We ran RPBE on ordered Sn0.0625Ge0.0625Si0.875 in P-42m, tetragonal and found that its calculated widest gap near the Fermi level is 0.394 eV and its calculated gap between filled and empty levels is 0.394 eV.
When Te-site Bi (Bi_Te) in Ga2In2Se3Te in P3m1, trigonal (1 out of 4) is calculated with PET-OMat-S+D3(BJ) (machine-learned potential), the substitution energy is 1.15 eV.